Q: What does DFT (PBEsol) give for indium tantalum oxide (InTaO$_{4}$) (space group Cmmm, #65) ((001) plane strained biaxially by +3%)?
A: The calculated smallest valence-to-conduction band gap at the same k-point is 2.290 eV.

Task: estimate the PBEsol on HSE06 bands + spin-orbit coupling result for Zn2SeTe (space group P-4m2) (+0.5% uniaxial strain along [001]).
Answer: isotropically averaged electron mobility μ$_{e}$ at 300 K 805.3 cm² V⁻¹ s⁻¹, μ$_{n}$ (∥ stress, 300 K) 855.0 cm² V⁻¹ s⁻¹, average μ$_{e}$ perpendicular to the stress direction at T = 300 K 780.5 cm² V⁻¹ s⁻¹, Tr(μ$_{h}$)/3 at T = 300 K 144.5 cm² V⁻¹ s⁻¹, longitudinal hole mobility μ$_{h}$ (along the stress, T = 300 K) 97.59 cm² V⁻¹ s⁻¹ and average μ$_{h}$ normal to the stress axis at 300 K 167.9 cm² V⁻¹ s⁻¹